Computed values

formula  case  functional  remark  difference between the numbers of majority- and minority-spin electrons at 0.2 Å  difference between the numbers of majority- and minority-spin electrons at 0.25 Å  difference between the numbers of majority- and minority-spin electrons at 0.3 Å  difference between the numbers of majority- and minority-spin electrons at 0.7 Å  difference between the numbers of majority- and minority-spin electrons at 2.4 Å
an isolated pair of neutral Mg and Ru atoms  lowest electronic state found, spin-unrestricted  scalar-relativistic ωB97M-V  unlike r2SCAN's  0.00  0.00  0.00  4  2